Within CCSD(T)//ωB97X-D3(BJ), gas-phase ligand exchange between SiBr4 and SiH2I2 to form SiBr3I and SiH2BrI (remark: not checked against measurements) is found to have a ΔH of reaction at 298 K of 1.2 kJ mol⁻¹.

Within r2SCAN+rVV10, the band of the C-C stretch of CH3 bonded to C (mixed with the C-C stretch of CH bonded to two C; the higher in wavenumber of 2 such; 2 modes per cell) at the reacting site after the step Si-H* + Ir(acac)3 → Si-Ir(acac)2* + Hacac on Si(100)-(2×1) with the dangling bond of each dimer atom saturated by H (1.2 nm² supercell) (remark: not checked against measurements; the product may have lower forms) is found to have a per-cell infrared absorption intensity for light polarized normal to the surface of 4.2 km/mol.

Within r²SCAN, the Si_Ga–Ca_Ga complex in β-Ga2O3 (charge 0, on the Ga site with 6 O at 1.94 to 2.07 Å and the Ga site with 4 O at 1.84 to 1.87 Å, atom: O with 1 Si at 1.61 Å, 1 Ga at 1.85 Å and 1 Ca at 2.23 Å, 1.6 Å from the defect) is found to have a ground-state Bader charge of O of -1.51 e and a Δq_Bader(O) relative to the pristine bulk of -0.21 e.

Within G0W0@ωB97X-D3(BJ)//ωB97X-D3(BJ), gaseous ZrCp(NMe2)2 (name: (cyclopentadienyl)bis(dimethylamido)zirconium) (remark: not checked against measurements) is found to have a BE of occupied level 7 (levels counted from the highest, degeneracies grouped) of 10.9 eV, a BE of occupied level 8 (levels counted from the highest, degeneracies grouped) of 12.6 eV, a BE of occupied level 9 (levels counted from the highest, degeneracies grouped) of 13.0 eV, a BE of occupied level 10 (levels counted from the highest, degeneracies grouped) of 13.3 eV, a BE of occupied level 11 (levels counted from the highest, degeneracies grouped) of 13.5 eV and a BE of occupied level 12 (levels counted from the highest, degeneracies grouped) of 14.7 eV.

PH3 on GaAs(110) with every top Ga capped by one OH and every top As capped by one H (adsorbed without dissociation, 0.74/nm²) was studied in ωB97M-V//r2SCAN+rVV10 (remark: not checked against measurements; the surface is metastable, as it has a lower form), where its adsorption energy, negative when adsorption is favourable equals -0.30 eV.

The band of the antisymmetric deformation of CH3 bonded to C (mixed with the scissor of CH2 bonded to two C; 2 modes per cell) at the reacting site after the step O-H* + Si(nPr)Cl3 → O-Si(nPr)Cl2* + HCl on α-Al2O3(0001) (hydroxylated, bridging OH: 15.3 nm⁻²) (1.4 nm² supercell) was studied in PBEsol (remark: such values missed their lab check in r2SCAN+rVV10; the product may have lower forms), where its harmonic band position averaged over modes with intensities as weights equals 1422 cm-1.

An In atom (with a share of the trapped electrons; neighbours O at 2.07, 2.21, 2.34 and 2.47 Å; nearest metal In at 2.72 Å; 2.84 Å from the defect) at interstitial H (charge -1; as a hydroxyl; nearest metals Ga at 2.3 Å, Zn at 2.6 Å, Ga at 2.6 Å, In at 2.8 Å and In at 2.8 Å) in amorphous In-Ga-Zn oxide (In:Ga:Zn = 2:1:3) was studied in r²SCAN (remark: not checked against measurements; a learned potential made the glass; metals trap two of the electrons, and in HSE06 such forms are almost never as stable as charge +1; includes a lasting rearrangement of the glass; without the cell's charged background, about 0.2 eV higher per unit of positive charge; with the core hole its sign may differ), where its In 1s BE shift (initial state only) vs. mean In BE of the defect-free film equals 0.38 eV and its In 1s binding energy shift without final-state effects, relative to the same atom in the absence of the defect equals 0.07 eV.

The B_P defect in cubic AlP (charge q = 0, 2S = 2, n_def = 1×10²⁰ cm⁻³) was studied in HSE06 (partly with r2SCAN force constants) + T-matrix and Boltzmann transport (remark: the same calculation in r2SCAN missed its lab check; leaves out scattering by the defect's spin or reorientation; rough, as its electronic state depends on the k-points; rough, as an atom is too loosely held to be harmonic), where its suppression of the phonon thermal conductivity at room temperature equals 64 % and its extra thermal resistivity at room temperature equals 17 m K/kW.

Within RPBE, Ni at the Σ7 (111) twist grain boundary in fcc Cu (one solute atom per 1.16 nm²) (remark: the same calculation in r2SCAN missed its lab check) is found to have a minimum segregation energy over all sites, relative to a substitutional site in bulk Cu (negative if bound) of 0.01 eV.

Within HSE06+D3(BJ), an O vacancy with 2 N in place of 2 O beside it near the interface of amorphous HfO2 on monolayer MoS2 (d_int = 1.1 Å (in a-HfO2, from interface #1)) (remark: one site in one model) is found to have a total spin moment in charge state 0 of 0.00 μB.

the aqueous cleavage of the Si-O bond of Si(OH)F2-OH by two HF (3 further explicit waters, etchant at 1 mol/L, its parts already together, an alternative to the lowest path found, associative path) was studied in PBE0-D3(BJ)/SMD//B3LYP-D4 (remark: this method missed its lab check), where its free energy of activation ΔG_act (25 °C, max. rise from reactants or any prior minimum) equals 42.5 kJ mol⁻¹.

the aqueous equilibrium [TeO(C2O4)(OH)3]⁻ + H2O ⇌ [TeO(C2O4)(OH)4]²⁻ + H⁺ (ligand, in any protonation state: oxalate) was studied in r2SCAN-D4/SMD//B3LYP-D4 with 12 explicit outer waters (remark: the same calculation in ωB97M-V/SMD missed its lab check; the method's mean absolute error on like measurements is 2.6 log units), where its −log Ka at 25 °C equals 4.9.

Within rev-vdW-DF2, Sn in place of one N atom in the top plane of the TiN(100) surface (Sn relaxes off the site) (remark: this method missed its lab check on pure metals) is found to have a substitution energy (Sn taken from solid α-Sn, N returned to gaseous NH3 minus 3/2 H2) of 1.80 eV and a segregation energy E_seg with respect to the same type of site at a depth of 4.3 Å (negative if this site is favoured) of -9.07 eV.

Within PBEsol, the band of the C-H stretch of CH2 bonded to C and N (the higher in wavenumber of 2 such; one mode per cell) at the reacting site before the step O-Hf(NEtMe)(OH)2* + H2O → O-Hf(OH)3* + HNEtMe (earlier: Hf(NEtMe)4 binds at O-H and loses NEtMe as HNEtMe, then H2O replaces the grafted group's NEtMe with OH, releasing HNEtMe (twice)) on α-cristobalite SiO2(101) with 4.9 single silanols per nm² (1.6 nm² cell) (remark: not checked against measurements) is found to have a per-cell infrared absorption intensity for light polarized normal to the surface of 0.0 km/mol.

Within HISS, the P_Ge–C_Ge complex in diamond-cubic Ge (overall spin moment 1 μB when the defect charge is 0, 0 μB when it is -1) (remark: the pair isn't bound at some charges; from an extrapolated curve; such barriers missed their lab check, and real ones can be far lower) is found to have a classical hole capture barrier at charge -1 from the configuration coordinate diagram of 1.23 eV.

the decomposition of chemisorbed or physisorbed SiClI3 to surface-bound SiI3 and Cl on Co/Si-terminated CoSi2(110) was studied in rev-vdW-DF2 (remark: this method missed its lab check; a lower path, on which other bonds change too, may exist), where its barrier height from the adsorbed reactant to the transition state equals 0.49 eV and its transition-state energy referenced to the vapor-phase reactant equals -0.66 eV.